DFT results

Task: estimate the r2SCAN+rVV10//rev-vdW-DF2 result for the reaction SiHI3* → SiI3* + H* on Si-terminated Mo3Si(110) (remark: the same calculation in rev-vdW-DF2 missed its lab check; it probably has a faster way to split; only an estimate, as no saddle converged).
Answer: activation barrier relative to the adsorbed reactant 1.09 eV and apparent activation energy relative to the gas-phase reactant -1.13 eV

Q: What does unimolecular rate theory on CCSD(T)//PBE0-D3(BJ) give for gaseous Al(CH3CH(CH2)CH3)2Cl (10 Pa in 100 Pa of N2) (remark: the same calculation in ωB97M-V missed its lab check on main-group rates)?
A: The log10 k_uni (k_uni in s⁻¹, summed over all one-step decomposition channels) at 100 °C is -4.0, the log10 k_uni (k_uni in s⁻¹, summed over all one-step decomposition channels) at 200 °C is -0.4, the log10 k_uni (k_uni in s⁻¹, summed over all one-step decomposition channels) at 300 °C is 1.9, the log10 k_uni (k_uni in s⁻¹, summed over all one-step decomposition channels) at 400 °C is 3.6 and the T_dec (total one-step unimolecular decomposition rate = 0.01 s⁻¹) is 150 °C.

Task: estimate the rev-vdW-DF2 result for the band of the bend of SiH bonded to three Si (2 modes per cell) at the reacting site before the step Si-H* + HfCl4 → Si-HfCl3* + HCl on (111) face of silicon with one hydrogen atom chemisorbed on each outermost atom (cell area 1.2 nm²) (remark: not checked against measurements).
Answer: IR band intensity per simulation cell (electric field along the surface normal) 0.0 km/mol

Task: estimate the optB88-vdW//r2SCAN+rVV10 result for tetrakis(dimethylamido)hafnium adsorbed on a full inhibitor layer of pyridine (bound by pyridine → C5H4N* + ½ H2; 4.5 per nm²), less one molecule per cell, on bare TiN(100) (1.78 nm² cell) (remark: not checked against measurements; its electronic state is in doubt).
Answer: non-dissociative adsorption energy (negative if bound) -0.87 eV

Q: What does rev-vdW-DF2//r2SCAN+rVV10 give for the etch step *Ru + *Cl → RuCl(g) (the Ru is an adatom, and takes Cl from the terrace) on Cl-covered Ru(0001) (1.0 Cl atoms per nm² on the terrace) (1.01 nm² surface cell) (remark: not checked against measurements; a structure isn't fully relaxed)?
A: The forward activation energy is 0.47 eV.

Task: estimate the LAK on r2SCAN geometries result for an O atom (bonded to 2 In and 2 Zn at 1.99 to 2.18 Å) (the higher in coupling of 2 such) in amorphous InZnO_x (In/Zn = 1/3) (non-defective cell, melt-quench realization 3) (remark: such values missed their lab check; a learned potential made the glass).
Answer: C_Q (e²qQ/h) of ¹⁷O 1.54 MHz

Q: What does DFT-PBEsol give for the polar Pca2₁ phase of HfO2 with 6.25 cat.% Al and compensating vacancies on 1.56% of O sites (single-domain (001) epitaxial film at -2% in-plane biaxial strain, single Hf30Al2O63 SQS, 1 ∥ long axis, 3 ∥ polarization defined relative to the fluorite phase) (remark: not checked against measurements)?
A: The stiffness matrix element C44 is 74 GPa, the stiffness matrix element C55 is 78 GPa and the stiffness matrix element C66 is 122 GPa.

Q: What does DFT-HSE06 give for an O vacancy near the interface of SiO2 on the polar faces of 4H-SiC (5.0 Å into the amorphous SiO2 from interface 1, the Si face, (0001), of 4H-SiC against SiO2, at a site bonded to 2 Si) (remark: one site in one model)?
A: The integrated spin density in charge state +1 is 1 μ_B, the d_min(Si–Si) across the vacancy, q = +1 is 3.42 Å and the largest local magnetic moment by Hirshfeld analysis, on Si, charge state +1 is 0.38 μ_B.